Compound; Space group; Case; Functional; Remark; Result
monoclinic HfO2; P21/c; C on O's site, threefold O site, charge +4, C relaxed off the site, like an interstitial beside a vacancy, no free-carrier scattering, 1e20 defects/cm³, 300 K, relaxation-time approximation; HSE06 (partly with r²SCAN force constants) + T-matrix and Boltzmann transport; "the same calculation in r2SCAN missed its lab check on dopants that give free carriers; the defect's scattering is probably a little low; the host's anharmonic force constants fit less well than usual"; "phonon frequency (below which 50% of the heat is carried) 2.0 THz; phonon mean free path (below which 50% of the heat is carried) 32 nm"
α-Al2O3; R-3c; interstitial Fe, charge +2, no free-carrier scattering, 1e20 defects/cm³, 300 K, relaxation-time approximation; PBEsol (partly with r²SCAN force constants) + T-matrix and Boltzmann transport; "the same calculation in r2SCAN missed its lab check on dopants that give free carriers; the defect's scattering is probably a little low"; "phonon frequency (below which 50% of the heat is carried) 4.0 THz; phonon mean free path (below which 50% of the heat is carried) 58 nm"
zinc-blende GeSi; -; Zn interstitial defect, BTE-RTA at 300 K, ordered configuration, neutral defect density 1 × 10^20 cm^-3; r²SCAN + T-matrix and Boltzmann transport; "this method missed its lab check; the real, disordered material conducts heat much less well"; "phonon frequency (below which 50% of the heat is carried) 1.4 THz; phonon mean free path (below which 50% of the heat is carried) 820 nm"
wurtzite ZnO; No. 186; RTA, 300 K; HSE06 (partly with r²SCAN force constants) + Boltzmann transport (3- and 4-phonon and isotope scattering); -; "phonon frequency (below which 10% of the heat is carried) 0.82 THz; phonon frequency (below which 50% of the heat is carried) 2.2 THz; phonon frequency (below which 90% of the heat is carried) 4.8 THz"
diamond-cubic Ge; No. 227; substitutional H atom, charge state -3, off-site H (interstitial–vacancy-like), free-carrier scattering neglected, defect concentration 1×10²⁰ cm⁻³, 300 K, RTA; PBEsol (partly with r²SCAN force constants) + T-matrix and Boltzmann transport; "the same calculation in r2SCAN missed its lab check on dopants that give free carriers; rough, as its electronic state depends on the k-points; the host's gap nearly or wholly closes in this functional; rough, as an atom is too loosely held to be harmonic; sensitive to a small gap between the defect's levels"; "phonon frequency (below which 50% of the heat is carried) 0.89 THz; phonon mean free path (below which 50% of the heat is carried) 110 nm"
cubic BN; No. 216; Si interstitial defect, 1e20 neutral defects per cm³ at 300 K, in the relaxation time approximation; r²SCAN + T-matrix and Boltzmann transport; this method missed its lab check; "phonon frequency (below which 50% of the heat is carried) 8.5 THz; phonon mean free path (below which 50% of the heat is carried) 92 nm"
c-In2O3; -; C substitutional on O, charge state +4, off-site C (interstitial–vacancy-like), free-carrier scattering neglected, defect concentration 1×10²⁰ cm⁻³, 300 K, RTA; HSE06 (partly with r²SCAN force constants) + T-matrix and Boltzmann transport; "the same calculation in r2SCAN missed its lab check on dopants that give free carriers; the defect's scattering is probably a little low; the change in the bonds probably reaches beyond the atoms calculated; rough, as an atom is too loosely held to be harmonic"; "phonon frequency (below which 50% of the heat is carried) 1.2 THz; phonon mean free path (below which 50% of the heat is carried) 160 nm"
c-Si; -; substitutional F atom, RTA at 300 K, 1×10²⁰ cm⁻³ defects in the +1 charge state, F displaced from the lattice site on relaxation, without phonon–carrier scattering; PBEsol (partly with r²SCAN force constants) + T-matrix and Boltzmann transport; "the same calculation in r2SCAN missed its lab check on dopants that give free carriers; from a small supercell, whose images affect the defect strongly; rough, as an atom is too loosely held to be harmonic"; "phonon frequency (below which 50% of the heat is carried) 1.8 THz; phonon mean free path (below which 50% of the heat is carried) 60 nm"
ZnInGaO4; R3m; Hf on In's site, ordered model, charge +1, no free-carrier scattering, 1e20 defects/cm³, 300 K, relaxation-time approximation; r²SCAN + T-matrix and Boltzmann transport; "this method missed its lab check on dopants that give free carriers; the defect's scattering is probably a little low; the real, disordered material conducts heat much less well"; "phonon frequency (below which 50% of the heat is carried) 1.7 THz; phonon mean free path (below which 50% of the heat is carried) 160 nm"
B3 AlAs; -; C substitutional on Al, charge state q = 0, spin S = 1/2, defect density 1×10²⁰ cm⁻³, relaxation time approximation at 300 K; HSE06 (partly with r²SCAN force constants) + T-matrix and Boltzmann transport; "the same calculation in r2SCAN missed its lab check; leaves out scattering by the defect's spin or reorientation; the change in the bonds probably reaches beyond the atoms calculated; from a small supercell, whose images affect the defect strongly"; "phonon frequency (below which 50% of the heat is carried) 1.9 THz; phonon mean free path (below which 50% of the heat is carried) 300 nm"
3C-GaP; -; N substitutional on P, 1e20 neutral defects per cm³ at 300 K, in the relaxation time approximation; PBEsol (partly with r²SCAN force constants) + T-matrix and Boltzmann transport; the same calculation in r2SCAN missed its lab check; "phonon frequency (below which 50% of the heat is carried) 1.8 THz; phonon mean free path (below which 50% of the heat is carried) 700 nm"
beta-Si3N4; P63/m; Sn on Si's site, neutral, 1e20 defects/cm³, 300 K, relaxation-time approximation; r²SCAN + T-matrix and Boltzmann transport; "this method missed its lab check; may not be converged in the phonon mesh; this method makes the pure crystal's conductivity far too high"; "phonon frequency (below which 50% of the heat is carried) 2.7 THz; phonon mean free path (below which 50% of the heat is carried) 130 nm"
cubic C; No. 227; substitutional S atom, charge state +2, free-carrier scattering neglected, defect concentration 1 × 10²⁰ cm⁻³, T = 300 K, RTA; r²SCAN + T-matrix and Boltzmann transport; this method missed its lab check on dopants that give free carriers; "phonon frequency (below which 50% of the heat is carried) 7.2 THz; phonon mean free path (below which 50% of the heat is carried) 1200 nm"
zinc-blende InAs; No. 216; N substitutional on As, 1e20 neutral defects per cm³ at 300 K, in the relaxation time approximation; r²SCAN + T-matrix and Boltzmann transport; "this method missed its lab check; the host's gap nearly or wholly closes in this functional"; "phonon frequency (below which 50% of the heat is carried) 0.98 THz; phonon mean free path (below which 50% of the heat is carried) 390 nm"
zinc-blende GaAs; No. 216; Mg interstitial defect, charge state +2, free-carrier scattering neglected, defect concentration 1 × 10²⁰ cm⁻³, T = 300 K, RTA; r²SCAN + T-matrix and Boltzmann transport; "this method missed its lab check on dopants that give free carriers; the defect's scattering is probably a little low"; "phonon frequency (below which 50% of the heat is carried) 1.5 THz; phonon mean free path (below which 50% of the heat is carried) 310 nm"
monoclinic Ga2O3; -; oxygen vacancies, neutral defects on four-coordinate oxygen sites, 1 × 10^20 per cm³, at 300 K in the relaxation time approximation; PBEsol (partly with r²SCAN force constants) + T-matrix and Boltzmann transport; "the same calculation in r2SCAN missed its lab check; a lower structure may have been missed; this charge state may not be the stable one"; "phonon frequency (below which 50% of the heat is carried) 2.0 THz; phonon mean free path (below which 50% of the heat is carried) 72 nm"
wurtzite AlN; P63mc; S on N's site, charge +1, no free-carrier scattering, 1e20 defects/cm³, 300 K, relaxation-time approximation; r²SCAN + T-matrix and Boltzmann transport; "this method missed its lab check on dopants that give free carriers; the defect's scattering is probably a little low"; "phonon frequency (below which 50% of the heat is carried) 3.4 THz; phonon mean free path (below which 50% of the heat is carried) 620 nm"
α-GaN; -; Mn substitutional on Ga, charge q = 0, 2S = 4, n_def = 1×10²⁰ cm⁻³, T = 300 K, BTE-RTA; r²SCAN + T-matrix and Boltzmann transport; "this method missed its lab check; leaves out scattering by the defect's spin or reorientation"; "phonon frequency (below which 50% of the heat is carried) 2.6 THz; phonon mean free path (below which 50% of the heat is carried) 280 nm"
3C-SiC; -; N interstitial defect, charge state q = 0, spin S = 1/2, defect density 1×10²⁰ cm⁻³, relaxation time approximation at 300 K; HSE06 (partly with r²SCAN force constants) + T-matrix and Boltzmann transport; "the same calculation in r2SCAN missed its lab check; leaves out scattering by the defect's spin or reorientation; may not be converged in the phonon mesh; from a small supercell, whose images affect the defect strongly"; "phonon frequency (below which 50% of the heat is carried) 2.6 THz; phonon mean free path (below which 50% of the heat is carried) 2100 nm"
zinc-blende InP; F-43m; Ti on In's site, charge +1, no free-carrier scattering, 1e20 defects/cm³, 300 K, relaxation-time approximation; r²SCAN + T-matrix and Boltzmann transport; "this method missed its lab check on dopants that give free carriers; the defect's scattering is probably a little low"; "phonon frequency (below which 50% of the heat is carried) 1.2 THz; phonon mean free path (below which 50% of the heat is carried) 440 nm"
zinc-blende BAs; -; Sb substitutional on B, charge state +1, 1 unpaired electron, free-carrier scattering neglected, defect concentration 1 × 10²⁰ cm⁻³, T = 300 K, RTA; r²SCAN + T-matrix and Boltzmann transport; "this method missed its lab check on dopants that give free carriers; leaves out scattering by the defect's spin or reorientation"; "phonon frequency (below which 50% of the heat is carried) 4.4 THz; phonon mean free path (below which 50% of the heat is carried) 130 nm"
cubic AlSb; No. 216; Sn substitutional on Sb, charge state -1, free-carrier scattering neglected, defect concentration 1 × 10²⁰ cm⁻³, T = 300 K, RTA; PBEsol (partly with r²SCAN force constants) + T-matrix and Boltzmann transport; "the same calculation in r2SCAN missed its lab check on dopants that give free carriers; the defect's scattering is probably a little low; the change in the bonds probably reaches beyond the atoms calculated"; "phonon frequency (below which 50% of the heat is carried) 1.2 THz; phonon mean free path (below which 50% of the heat is carried) 510 nm"
cubic MgO; No. 225; S substitutional on O, 1e20 neutral defects per cm³ at 300 K, in the relaxation time approximation; HSE06 (partly with r²SCAN force constants) + T-matrix and Boltzmann transport; the same calculation in r2SCAN missed its lab check; "phonon frequency (below which 50% of the heat is carried) 5.4 THz; phonon mean free path (below which 50% of the heat is carried) 41 nm"
alpha-BeO; -; oxygen vacancies, charge state +2, free-carrier scattering neglected, defect concentration 1 × 10²⁰ cm⁻³, T = 300 K, RTA; r²SCAN + T-matrix and Boltzmann transport; "this method missed its lab check on dopants that give free carriers; the defect's scattering is probably a little low; a lower structure may have been missed; this charge state may not be the stable one"; "phonon frequency (below which 50% of the heat is carried) 6.7 THz; phonon mean free path (below which 50% of the heat is carried) 64 nm"